Simulation summary

## monoclinic zirconium dioxide (P21/c), point defect Se_{O}, charge -1, spin 1/2, on the O site with 3 Zr at a mean 2.09 Å, about C1 symmetry, nucleus: Zr with 7 O at 2.04 to 2.34 Å and 1 Se at 3.42 Å, 4.03 Å from the atom with the most spin
HSE06 results
remark: hardly checked against measurements for such a metal; much of the isotropic part may be the PAW potential's error; the isotropic part is numerically unsure by about 3 MHz; the orbital term is left out, and may be large; the isotropic part lacks core polarization
zirconium-91 principal hyperfine coupling (smallest in magnitude): 1.74 MHz
intermediate-magnitude principal value of the ⁹¹Zr hyperfine tensor: 2.98 MHz
largest-magnitude principal value of the ⁹¹Zr hyperfine tensor: 4.92 MHz